Sb₄As₂Te₃ (No. 164) by r²SCAN+D4 → shear modulus 23 GPa, Young's modulus 58 GPa
FeInTe₂ (No. 43) by r²SCAN+rVV10 → shear modulus 10 GPa, Young's modulus 26 GPa
Ni₂CrS₄ (No. 74) by DFT-r2SCAN → shear modulus 42 GPa, Young's modulus 107 GPa
Cs₂AgBi (No. 63) by r²SCAN+rVV10 → shear modulus 5 GPa, Young's modulus 13 GPa
MnZn₂ (No. 227) by DFT-r2SCAN → shear modulus 73 GPa, Young's modulus 175 GPa
Mn₃Co₆Ge₂P (No. 71) by DFT-r2SCAN → shear modulus 105 GPa, Young's modulus 271 GPa
AlPS4 (P-42c) by r²SCAN+rVV10 → shear modulus 11 GPa, Young's modulus 28 GPa
LiSr₃OsO₆ (No. 167) by DFT-r2SCAN → shear modulus 57 GPa, Young's modulus 145 GPa
LiYZn₂S₄ (No. 164) by r²SCAN+rVV10 → shear modulus 27 GPa, Young's modulus 71 GPa
rubidium iron molybdate (No. 147) by r²SCAN+U → shear modulus 18 GPa, Young's modulus 38 GPa
Fe₅Ni₅Si₆ (No. 38) by DFT-PBEsol → shear modulus 84 GPa, Young's modulus 220 GPa
Ru₂B₃ (No. 194) by DFT-r2SCAN → shear modulus 190 GPa, Young's modulus 475 GPa
Mn4Co4Ni (P-3m1) by DFT-r2SCAN → shear modulus 58 GPa, Young's modulus 154 GPa
VAsO₄ (No. 62) by r²SCAN+U → shear modulus 56 GPa, Young's modulus 141 GPa
AsSe₂ (No. 4) by DFT-r2SCAN → shear modulus 7 GPa, Young's modulus 18 GPa
CaSiF6 (R-3) by DFT-r2SCAN → shear modulus 20 GPa, Young's modulus 38 GPa